DFT results

| crystal | symmetry | case | theory | remark | result | measured |
|---|---|---|---|---|---|---|
| BaHN | Pnma | - | r2SCAN+D3(BJ) | - | calculated smallest valence-to-conduction band gap at the same k-point 1.922 eV | - |
| In₂AlAsSb₂ | P3m1 | (0001) plane strained biaxially by -1% | PET-OMat-S (machine-learned potential) | - | frequency of the lowest Γ-point optical mode (negative values denote imaginary frequencies) 23.43 cm⁻¹ | - |
| PdNiGe₂ | Pmc2₁ | - | HSE06 hybrid DFT | - | calculated energy band gap 0.00 eV | - |
| SrLaO4 | Cm | +2.25% biaxial strain in the (100) plane, other dimensions held | r2SCAN meta-GGA | - | frequency of the lowest Γ-point optical mode (negative values denote imaginary frequencies) 97.90 cm⁻¹ | - |
| Ba2GeTe4 | P21/m | - | r2SCAN meta-GGA | - | enthalpy of formation -1.24 eV per atom | - |
| In₄GaP₅ | I4̄ | uniaxial [100] strain of -4.5%, laterally clamped | optB86b-vdW | - | calculated smallest valence-to-conduction band gap at the same k-point 0.778 eV | unstrained Ga0.2In0.8P (alloy, F-43m): band gap 1.54 eV (single crystal, 300 K, direct, absorption) |
| PtTe₅ | Cmmm | - | optB88-vdW | without LO-TO splitting | highest phonon wavenumber at q = 0 (without LO–TO splitting) 157 cm⁻¹ | - |
| SrCu₂SiSe₄ | I4̄2m | - | r2SCAN meta-GGA | - | calculated energy band gap 1.01 eV | - |
| CsAuF₆ | R3̄ | under biaxial strain of -3% in the (101̄0) plane, other dimensions fixed | r2SCAN meta-GGA | - | strain energy E_s 4.313 meV/atom; average of the two in-plane principal stresses (tension taken as positive) -1.443 GPa | - |
| Ti₂Pt₂NiCuAl₂ | P4̄m2 | under uniaxial strain of -2% in the [001] direction | DFT (PBEsol) | without LO-TO splitting | highest phonon wavenumber at q = 0 (without LO–TO splitting) 345 cm⁻¹ | - |
| AuPS2 | Cm | +0.8% uniaxial strain along [001] | rVV10 | - | frequency of the lowest Γ-point optical mode (negative values denote imaginary frequencies) 84.03 cm⁻¹ | - |
| Sr₂ZnAsBi | Cmc2₁ | - | PET-OMat-S (machine-learned potential) | - | compression modulus 33 GPa | - |
| RbK₃Cu₄O₄ | Imm2 | - | DFT (PBEsol) | doubtful | direction-averaged optical dielectric constant 3.901; mean long-wavelength refractive index 1.975 | - |
| Ru₅IrNi₃ | P31m | - | PET-OMat-S (machine-learned potential) | - | volume 13.1 Å3/atom | - |
| GaAl₂P₂N | Imm2 | - | DFT-LDA | without LO-TO splitting | highest phonon wavenumber at q = 0 (without LO–TO splitting) 541 cm⁻¹ | - |
| CdI2-type NiO₂ | - | shear strain of +3% between the [112̄0] and [0001] directions | r2SCAN+D3(BJ) | - | strain energy E_s 0.285 meV/atom; shear stress σ_s 0.310 GPa | - |